With r²SCAN on r²SCAN+rVV10 geometries, we obtain for an O atom (bonded to C, and to Ru of the surface) of intact adsorbed CF3COOH on pristine Ru(0001) (adsorbed at an areal density of 0.99/nm²) a Bader charge of O (ground state) of -1.08 e, a Bader charge of O (with the core hole, counting its charge) of -0.71 e and an adsorbate's gain of Bader electrons with the core hole (which overstates the charge transfer) of 0.66.